compound, space group, case, theory, result
orthorhombic Ir5TaHf2, Pbam, -, SevenNet-0 (machine-learned potential), ΔHf -0.8 eV atom⁻¹
monoclinic Ga3In3N4As2, Cm, "neutral missing indium atom (next to 1 As and 3 N), 36-atom supercell", r2SCAN, mean outward displacement of first-shell atoms from the defect site -0.029 Å; maximum displacement of a host atom from its unrelaxed position 2.651 Å
K2NaNbO4, I-4, "Rb substituting for K (site 2 of 2), 1 in 10", PBEsol, lattice parameter along the a axis 6.088 Å; lattice parameter c 7.800 Å; ⟨d⟩ from the doped site to its 4 NNs 3.128 Å; per-atom volume change ΔV/V0 -4.585 %
rhombohedral In4CuPd2, R-3m, "neutral antisite copper on the palladium sublattice, 28-atom supercell", r2SCAN+SOC, D(E) averaged from about 0.4 eV below to about 0.4 eV above EF 0.408 states/eV per atom